Simulation summary

## tetragonal B4PAsSb2 (space group No. 121)
HSE results
calculated bandgap energy: 1.32 eV

## rhombohedral MnFe2Pt (space group No. 166), on the lattice of MnFe2Ni
GGA-PBEsol results
calculated bandgap energy: 0.00 eV

## rhombohedral RuCu4 (space group No. 166)
HISS results
calculated bandgap energy: 0.00 eV

## trigonal Hg3Zn5S8 (space group No. 156)
HSE results
calculated bandgap energy: 1.35 eV